Crystal, Case, Method, Remark, Result
oxidative attack of aqueous H2O2 on the Si–C bond of the Si(OH)3-CH3 cluster used to model a low-κ organosilicate, "3 more waters included explicitly, 1 mol dm⁻³ etchant, oxidation proceeds stepwise", ωB97M-V/SMD//B3LYP-D4, this method missed its lab check, "relative Gibbs energy of the pre-reactive complex (25 °C, separated reactants as zero) 19.0 kJ/mol; Gibbs free energy of the intermediate (adduct) relative to the separated reactants at 25 °C 106.0 kJ/mol; Gibbs free energy of the product complex relative to the separated reactants at 25 °C -317.8 kJ/mol"
Si–N bond cleavage by aqueous H2F3⁻ in the silicon nitride cluster model Si(NH2)2F-NHSiH3, "plus 3 explicit H2O, etchant conc. 1 M, proceeding associatively", ωB97M-V/SMD//B3LYP-D4, this method missed its lab check, "relative Gibbs energy of the pre-reactive complex (25 °C, separated reactants as zero) 11.4 kJ/mol; Gibbs free energy of the first transition state (Si-F bond formation) relative to the separated reactants at 25 °C 34.8 kJ/mol; Gibbs free energy of the first intermediate (adduct) relative to the separated reactants at 25 °C -40.8 kJ/mol; ΔG(separated reactants → TS2) at 25 °C (H transfer) -20.3 kJ/mol; relative Gibbs energy of the adduct INT2 (25 °C, separated reactants as zero) -44.9 kJ/mol; Gibbs free energy of TS3 (Si-O bond formation) relative to the separated reactants at 25 °C -19.2 kJ/mol"
aqueous-phase scission of the silicon–oxygen bond in Si(OSiH3)2Cl-OSiH3 (a molecular model for SiO2) by the OH⁻ ion, "plus 3 explicit H2O, etchant conc. 1 M, proceeding associatively", LC-ωPBE-D3(BJ)/SMD//B3LYP-D4, this method missed its lab check, "relative Gibbs energy of the pre-reactive complex (25 °C, separated reactants as zero) 45.1 kJ/mol; Gibbs free energy of the first transition state (Si-O bond formation and H transfer) relative to the separated reactants at 25 °C 65.4 kJ/mol; Gibbs free energy of the intermediate (adduct) relative to the separated reactants at 25 °C -4.2 kJ/mol; Gibbs free energy of TS2 (Si–O bond cleavage with H transfer) relative to the separated reactants at 25 °C 38.6 kJ/mol; Gibbs free energy of the product complex relative to the separated reactants at 25 °C -17.3 kJ/mol"
the aqueous cleavage of the Si-H bond of Si(GeH3)(OH)2-H (a cluster model of SiGe) by water, "3 further explicit waters, in pure water, associative path", ωB97M-V/SMD//B3LYP-D4, this method missed its lab check, "relative Gibbs energy of the pre-reactive complex (25 °C, separated reactants as zero) 8.4 kJ/mol; Gibbs free energy of the intermediate (adduct) relative to the separated reactants at 25 °C 89.1 kJ/mol; G_rel of the second TS (Si–H bond rupture with H transfer, 25 °C, zero at the isolated reactants) 100.7 kJ/mol; Gibbs free energy of the product complex relative to the separated reactants at 25 °C -69.5 kJ/mol"
aqueous cleavage of the Si-As bond of SiH2(OH)-AsH2 (a cluster model of arsenic-doped silicon) by HF2⁻, "plus 3 explicit H2O, etchant conc. 1 M, proceeding associatively", r2SCAN-D4/SMD//B3LYP-D4, this method missed its lab check, "relative Gibbs energy of the pre-reactive complex (25 °C, separated reactants as zero) 14.5 kJ/mol; Gibbs free energy of the first transition state (Si-F bond formation) relative to the separated reactants at 25 °C 42.7 kJ/mol; Gibbs free energy of the intermediate (adduct) relative to the separated reactants at 25 °C 31.3 kJ/mol; Gibbs free energy of TS2 (Si–As bond cleavage with H transfer) relative to the separated reactants at 25 °C 26.9 kJ/mol; Gibbs free energy of the product complex relative to the separated reactants at 25 °C -69.5 kJ/mol"
aqueous cleavage of the Si-O bond of Si(C2H5)(OH)2-OSiH3 (a cluster model of a low-k film or a silane's monolayer) by HF2⁻, "plus 3 explicit H2O, etchant conc. 1 M, proceeding associatively", PBE0-D3(BJ)/SMD//B3LYP-D4, this method missed its lab check, "relative Gibbs energy of the pre-reactive complex (25 °C, separated reactants as zero) 10.5 kJ/mol; Gibbs free energy of the first transition state (Si-F bond formation) relative to the separated reactants at 25 °C 66.1 kJ/mol; Gibbs free energy of the intermediate (adduct) relative to the separated reactants at 25 °C 54.3 kJ/mol; Gibbs free energy of TS2 (Si–O bond cleavage with H transfer) relative to the separated reactants at 25 °C 68.2 kJ/mol; Gibbs free energy of the product complex relative to the separated reactants at 25 °C 15.8 kJ/mol"
hydrolysis in aqueous acid (H3O⁺) of the phosphorus–oxygen bond of PO(OH)2-OPO(OH)2 (a cluster representing phosphorus-doped silica glass), "plus 3 explicit H2O, etchant conc. 1 M, proceeding associatively", LC-ωPBE-D3(BJ)/SMD//B3LYP-D4, "this method missed its lab check; probably too high, as the hydronium must stay beside the bond", "relative Gibbs energy of the pre-reactive complex (25 °C, separated reactants as zero) -9.3 kJ/mol; Gibbs free energy of the intermediate (adduct) relative to the separated reactants at 25 °C 73.2 kJ/mol; free energy at 25 °C of the transition state TS2 for P–O cleavage with 3-fold H transfer relative to the reactants at infinite separation 73.6 kJ/mol; Gibbs free energy of the product complex relative to the separated reactants at 25 °C -22.4 kJ/mol"
the aqueous cleavage of the Si-Si bond of SiH2(OH)-SiH2CH3 (a cluster model of carbon-doped silicon) by OH⁻, "3 further explicit waters, etchant at 1 mol/L, associative path", ωB97M-V/SMD//B3LYP-D4, this method missed its lab check, "relative Gibbs energy of the pre-reactive complex (25 °C, separated reactants as zero) -9.6 kJ/mol; Gibbs free energy of the first transition state (Si-O bond formation) relative to the separated reactants at 25 °C 42.8 kJ/mol; Gibbs free energy of the intermediate (adduct) relative to the separated reactants at 25 °C 16.1 kJ/mol; free-energy change at 25 °C on going from the separated reactants to the second transition state (in which Si–Si breaks and H is transferred) 45.3 kJ/mol; Gibbs free energy of the product complex relative to the separated reactants at 25 °C -117.6 kJ/mol"
oxidation of the Ge–H bond in the SiGe cluster model GeH(SiH3)F–H by HO2⁻ in water, "3 more waters included explicitly, 1 mol dm⁻³ etchant, oxidation proceeds stepwise", ωB97M-V/C-PCM//B3LYP-D4, this method missed its lab check, "relative Gibbs energy of the pre-reactive complex (25 °C, separated reactants as zero) 26.2 kJ/mol; Gibbs free energy of the intermediate (adduct) relative to the separated reactants at 25 °C -25.2 kJ/mol; Gibbs free energy of the product complex relative to the separated reactants at 25 °C -385.7 kJ/mol"
Ge-Ge bond cleavage in Ge(GeH3)(OH)2-GeH3 (a cluster model of germanium) by NH2O⁻ in aqueous solution, "plus 3 explicit H2O, etchant conc. 1 M, proceeding associatively", ωB97M-V/C-PCM//B3LYP-D4, this method missed its lab check, "relative Gibbs energy of the pre-reactive complex (25 °C, separated reactants as zero) -16.2 kJ/mol; Gibbs free energy of the first intermediate (adduct) relative to the separated reactants at 25 °C -4.7 kJ/mol; Gibbs free energy ΔG at 25 °C of the second transition state, in which the Ge–Ge bond breaks, referenced to infinitely separated reactants 37.3 kJ/mol; free energy of intermediate 2, with the bond cleaved and a new group on the centre, relative to the isolated reactants at 25 °C 30.8 kJ/mol; G_rel of the 3rd TS (H transfer, T = 25 °C, zero at separated reactants) 51.2 kJ/mol; Gibbs free energy of the product complex relative to the separated reactants at 25 °C -10.7 kJ/mol"
"SiH2(OH)-SiH(SiH3)2 + HO2⁻ reaction in water (Si–Si bond oxidation, silicon cluster model)", "3 more waters included explicitly, 1 mol dm⁻³ etchant, oxidation proceeds stepwise", LC-ωPBE-D3(BJ)/SMD//B3LYP-D4, this method missed its lab check, "relative Gibbs energy of the pre-reactive complex (25 °C, separated reactants as zero) -10.4 kJ/mol; Gibbs free energy of the first transition state (Si-O bond formation) relative to the separated reactants at 25 °C 25.3 kJ/mol; Gibbs free energy of the intermediate (adduct) relative to the separated reactants at 25 °C 9.2 kJ/mol; Gibbs free energy change from the separate reactants to transition state 2 (Si–O bond formation, Si–Si and O–O bond rupture, H transfer) at 25 °C 30.9 kJ/mol; Gibbs free energy of the product complex relative to the separated reactants at 25 °C -512.7 kJ/mol"
aqueous cleavage of the Ge-O bond of Ge(OH)3-OH by H2O2 (keeping its O-O bond), "plus 3 explicit H2O, etchant conc. 1 M, proceeding associatively", LC-ωPBE-D3(BJ)/SMD//B3LYP-D4, this method missed its lab check, "relative Gibbs energy of the pre-reactive complex (25 °C, separated reactants as zero) 21.4 kJ/mol; first transition-state Gibbs energy referenced to infinitely separated reactants (germanium–oxygen bond formation and 2 hydrogen transfers, 25 °C) 69.0 kJ/mol; Gibbs free energy of the first intermediate (adduct) relative to the separated reactants at 25 °C 58.9 kJ/mol; relative Gibbs energy of the adduct INT2 (25 °C, separated reactants as zero) 44.5 kJ/mol; ΔG‡ for Ge-O bond cleavage via TS3 measured from the separated reactants at 25 °C 53.4 kJ/mol; Gibbs free energy of the product complex relative to the separated reactants at 25 °C 39.0 kJ/mol"
aqueous cleavage of the Si-C bond of Si(OH)3-CH2SiH3 (a cluster model of SiC or SiCO) by water (helped by NH3), "plus 3 explicit H2O, etchant conc. 1 M, proceeding associatively", ωB97M-V/SMD//B3LYP-D4, this method missed its lab check, "relative Gibbs energy of the pre-reactive complex (25 °C, separated reactants as zero) 19.6 kJ/mol; Gibbs free energy of the first transition state (Si-O bond formation and H transfer) relative to the separated reactants at 25 °C 67.0 kJ/mol; Gibbs free energy of the intermediate (adduct) relative to the separated reactants at 25 °C 61.6 kJ/mol; G_rel(TS2) at 25 °C (Si–C bond rupture and H transfer, separated reactants = 0) 134.7 kJ/mol; Gibbs free energy of the product complex relative to the separated reactants at 25 °C -67.7 kJ/mol"
aqueous cleavage of the Si-O bond of Si(OPO(OH)2)(OSiH3)2-OSiH3 (a cluster model of SiO2) by water (helped by H3PO4), "plus 3 explicit H2O, etchant conc. 1 M, proceeding associatively", PBE0-D3(BJ)/SMD//B3LYP-D4, this method missed its lab check, "relative Gibbs energy of the pre-reactive complex (25 °C, separated reactants as zero) -17.0 kJ/mol; Gibbs free energy of the first transition state (Si-O bond formation) relative to the separated reactants at 25 °C 38.2 kJ/mol; Gibbs free energy of the first intermediate (adduct) relative to the separated reactants at 25 °C 35.9 kJ/mol; relative Gibbs energy of TS2 (2 H transfers, 25 °C, separated reactants = 0) 34.1 kJ/mol; relative Gibbs energy of the adduct INT2 (25 °C, separated reactants as zero) 25.4 kJ/mol; Gibbs free energy of the third intermediate (adduct) relative to the separated reactants at 25 °C 33.9 kJ/mol"
the aqueous cleavage of the Si-C bond of Si(CH3)2(OH)-CH3 (a cluster model of a low-k organosilicate) by acid hydrolysis with H3O⁺, "3 further explicit waters, etchant at 1 mol/L, dissociative path", LC-ωPBE-D3(BJ)/SMD//B3LYP-D4, "this method missed its lab check; probably too high, as the hydronium must stay beside the bond", "relative Gibbs energy of the pre-reactive complex (25 °C, separated reactants as zero) 29.5 kJ/mol; Gibbs energy of the first transition state relative to the separated reactants (Si-C breaks and 2 H transfers, 25 °C) 160.1 kJ/mol; Gibbs energy of the first intermediate relative to the separated reactants (with the bond broken and nothing in its place, 25 °C) 124.6 kJ/mol; ΔG(INT2) vs. separated reactants (bond broken, site left vacant, 25 °C) 124.5 kJ/mol; Gibbs free energy of the product complex relative to the separated reactants at 25 °C -62.9 kJ/mol"
Si–O bond-breaking step in the wet etching of SiO2 (modeled by the Si(OH)F2-OSiH3 cluster) by CH3COOH(aq), "plus 3 explicit H2O, etchant conc. 1 M, proceeding associatively", LC-ωPBE-D3(BJ)/SMD//B3LYP-D4, this method missed its lab check, "relative Gibbs energy of the pre-reactive complex (25 °C, separated reactants as zero) 14.6 kJ/mol; Gibbs free energy of the intermediate (adduct) relative to the separated reactants at 25 °C 40.9 kJ/mol; free energy at 25 °C of the transition state TS2 for Si–O cleavage with 2-fold H transfer relative to the reactants at infinite separation 78.5 kJ/mol; Gibbs free energy of the product complex relative to the separated reactants at 25 °C 51.4 kJ/mol"